Simulation summary

DFT-r2SCAN gives Cl migration by the interstitial mechanism in RhSi (Pnma) (at rest Cl takes a site of Si and pushes that atom out, at the highest saddle for diffusion along [010], Cl next to 3 Si and 2 Rh, host Si displaced off the lattice sites) a vibrational quantum of Cl for the lower of two modes orthogonal to the reaction coordinate (rigid host) of 25 meV and a vibrational quantum of Cl for the higher of two modes orthogonal to the reaction coordinate (rigid host) of 44 meV.
HSE06 at r2SCAN's lattice gives B on Ga's site next to In on Ga's site in wurtzite GaN (P63mc) (charge +1, C1 symmetry) an average B–N bond length over 3 bonds to the defect B of 1.522 angstrom.
rev-vdW-DF2 gives the reaction Rh(EtCp)(cod)* + O* → Rh(EtCp)* + cyclo[CH(O)CH2CH2CHCHCH2CH2CH]* on Rh(211) precovered with 7.9 O per nm² (1.78 nm² cell, cod: 1,5-cyclooctadiene) (remark: this method missed its lab check on clean surfaces' barriers; the barrier may be too high, as the path starts above the reactants' lowest state; the layer rearranges into a higher form than its reference, and a lower one may exist; the clean surface was searched harder than the layer; only an estimate, as no saddle converged; it binds differently on the clean surface; the clean surface's cell may differ in width; the clean surface's value is doubtful) a difference in gas-referenced transition-state energy between the covered and clean surfaces (covered − clean) of 2.72 eV.
HSE06 on r2SCAN geometries predicts that an O atom (bonded to 1 Ga and 3 Zn; 2.89 Å from the defect) at interstitial H (charge +1; as a hydroxyl; nearest metals Zn at 2.3 Å, Zn at 2.4 Å, Ga at 2.5 Å, Zn at 2.5 Å and Zn at 2.5 Å) in amorphous Ga-Zn mixed oxide with a molar Ga-to-Zn ratio of 1:2 (remark: such values missed their lab check; a learned potential made the glass) has a C_Q(¹⁷O) of -2.42 MHz.
RPBE on r2SCAN geometries gives interstitial Ta in amorphous W₄N (relaxed from the largest voids, mean over sites) (remark: not checked against measurements; a learned potential made the glass) an insertion energy relative to bulk Ta of 0.42 eV.
r2SCAN+rVV10 predicts that Sn/Hf(0001) (single adatom, B step, triangular microfacet) (remark: this method missed its lab check on metal adatoms; the slab's magnetism may be an artefact) has a step-foot adsorption energy, E_ads = E(slab+atom) − E(slab) − E(atom) of -5.203 eV.
HSE06 on r2SCAN geometries gives an O atom (bonded to 2 In and 2 Zn; 3.14 Å from the defect) at interstitial H (charge -1; as H on metal; nearest metals Zn at 1.6 Å, Zn at 1.7 Å, In at 2.9 Å, In at 2.9 Å and Zn at 3.0 Å) in amorphous In-Ga-Zn-O (In:Ga:Zn = 1:1:4) (remark: such values missed their lab check; a learned potential made the glass; usually not the lowest form at this charge) a C_Q(¹⁷O) of 3.71 MHz.
DD-r2SCAN gives Hg on Sn's site in rutile SnO2 (P42/mnm) (net spin 1 μB at charge +1 and 2 μB at charge 0) (remark: such values missed their lab check) an emission FWHM at 0 K for electron capture in charge state +1 of 0.59 eV.
PBE0-D3(BJ)/SMD//B3LYP-D4 predicts that the aqueous cleavage of the Ge-O bond of Ge(OH)3-OGe(OH)3 (a cluster model of GeO2) by OH⁻ (no further explicit waters, etchant at 1 mol/L, associative path) (remark: this method missed its lab check; with so few waters the separated reactants lie too high, so the etchant seems too reactive) has a ΔGRC relative to isolated reactants (T = 25 °C) of -68.0 kJ mol⁻¹, a ΔG at 25 °C from the separated reactants to the first transition state (Ge–O bond formation with hydrogen transfer) of -48.2 kJ mol⁻¹, a ΔGIM relative to the sum of the isolated reactants (adduct intermediate, T = 25 °C) of -79.8 kJ mol⁻¹, a Gibbs free energy of TS2 (Ge–O bond cleavage) relative to the separated reactants at 25 °C of -50.1 kJ mol⁻¹ and a free energy of the product complex with respect to the isolated reactants at 25 °C of -62.7 kJ mol⁻¹.
ωB97M-V/SMD//B3LYP-D4 gives the aqueous cleavage of the Si-O bond of Si(OSiH3)(CH3)2-OSiH3 (a cluster model of a low-k organosilicate) by OH⁻ with N(CH3)4⁺ (3 further explicit waters, etchant at 1 mol/L, its parts already together, associative path) (remark: this method missed its lab check) an electronic energy ΔE of the prereaction complex referenced to the free reactants of -39.0 kJ mol⁻¹, a relative electronic energy of TS1 (Si–O bond forming, separated reactants = 0) of -15.9 kJ mol⁻¹, a ΔEel(separated reactants → intermediate adduct) of -43.8 kJ mol⁻¹, an electronic energy of TS2 (Si-O bond cleavage) relative to the separated reactants of -30.7 kJ mol⁻¹ and an electronic energy ΔE of the product complex referenced to the free reactants of -74.5 kJ mol⁻¹.
HISS + transition-state theory with a kT/h prefactor predicts that V_O near the a-HfO₂/a-SiO₂ interface (5.6 Å into the amorphous HfO2 from interface 2, total charge +1, reaction: H in the O vacancy → the vacancy + H on a nearby anion) (remark: one path at one site in one model; not checked against measurements) has a log10 of the ZPE-corrected forward rate constant in s⁻¹ at 125 °C of -30.0 and a log10 of the ZPE-corrected forward rate constant in s⁻¹ at 400 °C of -12.2.
r2SCAN on HSE06 geometries gives a substitutional titanium impurity at the boron site in zincblende BN (charge -1, spin 1, about Td symmetry, nucleus: B with 4 N at 1.49 to 1.59 Å, 2.61 Å from the atom with the most spin, mean of 12 alike) (remark: in a test radical the isotropic part was over 25% off the all-electron value) an isotropic ¹¹B hyperfine coupling constant of 6.87 MHz and a b(¹¹B) (A∥ = a + 2b) of 0.95 MHz.
DFT-r2SCAN gives an In atom (bonded to 5 O; 3.49 Å from the defect) at an O vacancy with one H 4.0 Å away (charge -1; as H on metal; the missing O was bonded to 2 In and 2 Zn; the metals nearest to the vacant site are Ga at 1.6 Å, In at 1.6 Å, Zn at 2.1 Å, Ga at 3.2 Å and Zn at 3.4 Å) in amorphous In-Ga-Zn oxide (In:Ga:Zn = 3:1:1) (remark: such values missed their lab check, which had only other elements; a learned potential made the glass; it may ionize in a larger cell; metals trap two of the electrons, and in HSE06 such forms are almost never as stable as charge +1) a QCC C_Q for In-115 of 185 MHz and a quadrupolar asymmetry of 0.22.
ωB97M-V//r2SCAN+rVV10 predicts that the reaction Sc(C2H5)2* + F* → Sc vacancy + ScF(C2H5)2(g) at a top Sc atom (originally bonded to 5 F) on five-coordinate site of ScF₃(100) (1.62 nm² cell) (remark: not checked against measurements; includes a rearrangement of the surface; the vacancy's form may be peculiar to r2SCAN+rVV10) has an etch product desorption energy of 5.28 eV.
DFT-r2SCAN predicts that Ag₃Sn (Pmmn) (D0a structure, axes b < c < a, in tension along [001], other stresses relaxed) (remark: past the first instability in r2SCAN) has a minimum phonon frequency over q-points commensurate with a small supercell at a tensile strain of 17.5% (excluding acoustic modes at Γ, imaginary given as negative) of 0.53 THz.
r2SCAN+rVV10 gives a loss peak (mostly the symmetric C-H stretch of CH3 bonded to Si) in the infrared difference spectrum (after less before, reacting groups only, field normal to the surface, 20 cm-1 line width) of the step SiMe3* → SiMe2* + Me* (earlier: SiMe3(NMe2) dissociates at its bond to NMe2) on pristine Ir(111) (1.0 nm² cell) (remark: not checked against measurements; the product may have lower forms) a magnitude of the negative IR difference peak per cell, as the intensity of one line of equal height of 1.3 km/mol.
HISS gives O_As near the interface of Al₂O₃ on In₀.₅Ga₀.₅As(001) with As termination (7.3 Å into the In0.5Ga0.5As from interface 1, the upper As-terminated (001) face of In0.5Ga0.5As against Al2O3, at a site bonded to 2 Ga + 2 In) (remark: one site in one model; a metastable level in HSE06; the same calculation in HSE06 missed its lab check) a thermodynamic charge-state transition energy (0/-1) from the valence band top of In₀.₅Ga₀.₅As of 0.59 eV.
r2SCAN+rVV10 gives a surface Al atom (bonded to 3 N, and to Br of the adsorbate; 1.8 Å below the adsorbate-free surface's top heavy atom) beside intact adsorbed HBr on AlN(0001) with 0.75 F per top-layer Al atom (coverage 1.00 per nm²) (remark: the slab has an unscreened polarization field; at best metastable, as a reacted form is lower; a bond of the surface opens) a shortest Al–N bond of 1.86 angstrom, a maximum bond distance r_max(Al–N) of 1.89 angstrom and an aluminum–bromine bond distance to the adsorbate of 2.46 angstrom.
DFT-PBEsol predicts that a single Cu adatom on the bare anatase TiO₂(101) surface (remark: the same calculation in r2SCAN+rVV10 missed its lab check on barriers) has an adatom migration barrier for hopping in the most favorable direction of 1.118 eV.
PBEsol on HSE06 geometries gives a substitutional chromium impurity at the indium site in cubic In₂O₃ (charge +2, spin 1/2, on the In site with 6 O at a mean 2.19 Å, about C2 symmetry, nucleus: Cr with 6 O at 1.73 to 2.24 Å, part of the defect and with the most spin) (remark: transition-metal guests' couplings missed their lab check; the orbital term is left out, and may be large) a ⁵³Cr isotropic hyperfine parameter a of 27.4 MHz and a b(⁵³Cr) (hyperfine convention A∥ = a_iso + 2b) of 24.4 MHz.
DFT-r2SCAN gives Ti_Si at the (101) twin boundary of MnP-type NiSi (most stable site, one solute atom per 1.01 nm²) a r_min(Ti–Ni) measured from the solute of 2.41 angstrom, a r_min(Ti–Si) measured from the solute of 2.77 angstrom, an atoms-in-molecules (AIM) charge of the Ti solute atom of 1.47 e and a Voronoi volume of the Ti solute of 14.7 Å3.
r2SCAN+rVV10 predicts that a single Zr adatom on a MoSe₂ monolayer (remark: this method missed its lab check on metal adatoms; one such structure, met by chance) has an adsorption energy from the free atom, once it has entered or rearranged the surface of -4.124 eV.
DFT-r2SCAN gives a Si dangling bond (backed by two Si and one Ge, a centre of the Pb family) near the interface of SiO₂ on biaxially strained Si₀.₇₅Ge₀.₂₅(001) (in-plane lattice constant of Si) (0.9 Å into the Si0.75Ge0.25 from interface 1, total charge 0, reaction: Si• + H2S → Si-SH + H) (remark: one path at one site in one model; the released atom ends up bonded, not free; not checked against measurements) a forward barrier height of 0.42 eV, a reverse energy barrier of 0.91 eV and a reaction energy of -0.49 eV.
RPBE on r2SCAN geometries gives Be on Nb's site in NbN (P-6m2) (rich limits set by the pure elements or spontaneous vacancies, ignoring other compounds) (remark: not checked against measurements) a solution energy of Be under Nb-rich conditions, relative to bulk Be of 3.14 eV and a solution energy of Be under N-rich conditions, relative to bulk Be of 1.23 eV.
r2SCAN+rVV10 gives the reaction Ge2H6(g) → GeH3* + GeH3* (dissociative adsorption; GeH3 goes to the Ge atom and GeH3 to the P atom) at the two atoms of one dimer (bare Ge and bare P) on otherwise H-terminated Ge(001)-(2×1) (2.56 nm² cell) (remark: not checked against measurements) a precursor-state adsorption energy before reaction (negative = bound) of -0.35 eV and an E_rxn (product vs. separated reactants) of -0.64 eV.
r2SCAN+rVV10 gives the reaction 1/2 S2(g) → S(surface) on initially unpassivated, dimerized silicon (100) in the buckled p(2×2) structure, after adsorbing 1.7 sulfur atoms per nm² (1.18 nm² cell) (remark: this method missed its lab check on metals) a mean energy of reaction for building up this coverage from zero of -2.55 eV and a ΔEr averaged over the coverage interval starting at 0.8 nm⁻² and ending at this coverage of -2.54 eV.
HSE06 on r2SCAN geometries gives an In atom (neighbours O at 2.09, 2.14, 2.19, 2.26, 2.34 and 2.52 Å; nearest metal In at 3.13 Å; 2.22 Å from the defect) at an O vacancy (charge +2; the missing O was bonded to 4 In; nearest metals In at 2.1 Å, In at 2.2 Å, In at 2.2 Å, In at 2.2 Å and Ga at 3.4 Å) in amorphous In-Ga mixed oxide with a molar In-to-Ga ratio of 1:1 (remark: such values missed their lab check, which had only other elements; a learned potential made the glass) a QCC C_Q for In-115 of 242 MHz and a quadrupolar asymmetry of 0.73.
PBEsol on rescaled r2SCAN geometries gives an additional O atom in a-Ti₄₂Si₈N₅₀ (mean over cells, without zero-point energy) (remark: not checked against measurements; the glass itself settled at a site, which makes this unsure; a saddle's energy may be too low, if the glass itself settled; a most stable site has a host atom moved to another place, and a lower one may have been missed; for H in metallic glasses such barriers are mostly above the measured ones; a learned potential made the glass) an activation barrier for diffusion of 2.79 eV.
DFT-r2SCAN gives a substitutional lithium impurity at the zinc site in ZnO (charge -1, C3v symmetry, local vibrational mode: the 2nd highest of 2, in a phonon gap) a kinetic energy distribution (KED) fraction for the 3rd most contributing of 3 O atoms located 1.97 Å from the defect Li of 0.04.
LAK on r2SCAN geometries predicts that an O atom (bonded to 2 In and 2 Zn; 3.78 Å from the defect) at interstitial H (charge -1; as a hydroxyl; nearest metals Zn at 2.5 Å, Zn at 2.5 Å, Zn at 2.7 Å, Ga at 2.8 Å and In at 3.1 Å) in amorphous In-Ga-Zn-O (In:Ga:Zn = 1:1:2) (remark: such values missed their lab check; a learned potential made the glass; it may ionize in a larger cell; metals trap two of the electrons, and in HSE06 such forms are almost never as stable as charge +1; includes a lasting rearrangement of the glass) has a C_Q(¹⁷O) of -1.87 MHz.
transition-state theory on RPBE//r2SCAN+rVV10 gives the reaction GeH4(g) → GeH3* + H* (dissociative adsorption; GeH3 goes to the In atom and H to the N atom) at two bonded surface atoms (bare In and bare N) on clean InN(10-10) (1.61 nm² cell) (remark: r2SCAN+rVV10 missed its lab check on barriers; the saddle may be that of another motion) a log10 of the number of barrier crossings per second per free site from the gas at 1 Torr, 400 °C of 0.3, a log10 of the number of barrier crossings per second per free site from the gas at 1 Torr, 550 °C of 0.9, a log10 of the number of barrier crossings per second per free site from the gas at 1 Torr, 700 °C of 1.3, a common logarithm of the rate constant in s⁻¹ for going from an intermediate over the barrier at 400 °C of 4.1, a common logarithm of the rate constant in s⁻¹ for going from an intermediate over the barrier at 550 °C of 5.7 and a common logarithm of the rate constant in s⁻¹ for going from an intermediate over the barrier at 700 °C of 6.8.
HSE06 on r2SCAN geometries predicts that an O atom (bonded to 4 Zn; 3.02 Å from the defect) at interstitial H (charge +1; as a hydroxyl; nearest metals Zn at 2.3 Å, Zn at 2.4 Å, Zn at 2.6 Å, Zn at 2.7 Å and Zn at 2.8 Å) in amorphous In-Zn oxide (In:Zn = 1:5) (remark: such values missed their lab check; a learned potential made the glass; includes a lasting rearrangement of the glass; the sign means little, as η is near 1) has a C_Q(¹⁷O) of -3.45 MHz.